Zr2Fe3Rh (P63/mmc), neutral iron-site vacancy, 36-atom simulation cell; PBEsol (remark: doubtful); mean radial shift ⟨Δr⟩ of the defect's first neighbours (negative if inward): -0.012 Å; maximum atomic displacement in the host lattice: 0.051 Å
G-phase MnAl12, lithium incorporated on the manganese sublattice, substitution level 1/4; PET-OMat-S (machine-learned potential); substitution energy: 1.72 eV
YPt2Ge2 (P4/nmm); PBEsol; density of electronic states g(E) within roughly 0.4 eV on either side of the Fermi level: 0.514 states/eV per atom
FrSnTe3 (P-1), indium incorporated on the tin sublattice, substitution level 1/6; optPBE-vdW; calculated maximum bandgap in the neighbourhood of the Fermi energy: 0.490 eV; calculated HOMO-LUMO energy gap ΔE_HL: 0.000 eV
Rh5Ga2Ge (Pbam), neutral Ge-on-Ga antisite, 32-atom cell, from the pure elements; r2SCAN; defect formation enthalpy ΔH_f: 0.30 eV
SrCa2Cu9 (C2/m); HSE06; density of electronic states g(E) within roughly 0.4 eV on either side of the Fermi level: 0.336 states/eV per atom
ScIn2GaO6 (R3); GW (G₀W₀@PBE); calculated energy band gap: 3.76 eV
Pd4Te(101) (P-421c), 7.9-Å-thick slab; r2SCAN; surface formation energy: 1.12 J/m²
BeAg2SnSe4 (I-4); PET-OMat-S (machine-learned potential) (remark: without LO-TO splitting); highest optical phonon frequency at Γ: 446 cm⁻¹
K2ThAu2Te4(010) (C2/m), 9.1-Å-thick slab; HSEsol; valence band maximum below the vacuum level: 4.75 eV
Ta2Nb4As3P3 (Cm), germanium incorporated on the phosphorus sublattice (next to 5 Nb and 1 Ta), substitution level 1/9; optB88-vdW; density of electronic states g(E) within roughly 0.4 eV on either side of the Fermi level: 0.339 states/eV per atom
Ta2NbN3 (P63/mmc), neutral tantalum-site vacancy, 48-atom simulation cell; PBEsol; density of electronic states g(E) within roughly 0.4 eV on either side of the Fermi level: 0.307 states/eV per atom